DFT results

According to PBEsol, In2CuAgNi2(11-20) surface (P3m1) (8.7 Å thick film) has a surface energy γ of 1.1 J m-2. At the r2SCAN level, Mo3TaTi2(11-20) surface (P3m1) (9.1 Å thick film) shows a surface energy γ of 2.5 J m-2. At the HSE06 level, the (11-20) surface of YScSe2 (R3m) (5.7 Å film) (remark: doubtful: it includes the strain energy of another functional's geometry) shows a surface energy γ of 0.9 J m-2. According to r2SCAN+D4, Zn2MgS3(100) surface (I-4m2) (3.8 Å thick film) (remark: doubtful: it includes the strain energy of another functional's geometry) has a surface energy γ of 0.6 J m-2. At the PET-OMat-S (machine-learned potential) level, alpha-Mg2C3(100) surface (10.5 Å thick film) shows a surface energy γ of 1.2 J m-2. According to PBEsol, VCsCl6(010) surface (C2/m) (6.9 Å thick film) has a surface energy γ of 0.0 J m-2. According to PBEsol, ZnCd2BeS4(11-20) surface (R3m) (5.8 Å thick film) has a surface energy γ of 0.4 J m-2. At the PBEsol level, Sn2BaO3(001) surface (Imma) (5.1 Å thick film) shows a surface energy γ of 0.3 J m-2. At the PET-MAD-S 1.6 (machine-learned potential) level, Ta10Ge7(10-11) surface (P-31m) (8.4 Å thick film) shows a surface energy γ of 2.1 J m-2. According to PBEsol, AuCaSb(11-20) surface (P6_3mc) (7.0 Å thick film) has a surface energy γ of 0.8 J m-2. According to BEEF-vdW, Al3AuIr2Zr3(10-10) surface (P-62m) (18.9 Å thick film) (remark: doubtful: it includes the strain energy of another functional's geometry) has a surface energy γ of 2.1 J m-2. According to PET-MAD-S 1.6 (machine-learned potential), InRuZrSc(110) surface (P4mm) (4.5 Å thick film) has a surface energy γ of 1.4 J m-2.